amorphous InGaZnO4 cooled from the melt at 270 K/ps, O atom (bonded to 3 Ga; 2.94 Å from the defect) at an O vacancy holding two H (charge 0; as two H on metals; the missing O was bonded to 2 Ga and 1 Zn; nearest metals Zn at 1.8 Å, Ga at 2.0 Å, Ga at 2.2 Å, In at 3.6 Å and Zn at 3.7 Å)
functional: r2SCAN
remark: such values missed their lab check; a learned potential made the glass; includes a lasting rearrangement of the glass
quadrupole coupling C_Q of ¹⁷O: 6.32 MHz
field-gradient asymmetry η: 0.07